Simulation summary

Rh2WMg(1 1 0) slab in No. 123, 10.1 Å film by MS-PBEl (remark: doubtful: it includes the strain energy of another functional's geometry) => γ_surf 2.11 J m⁻²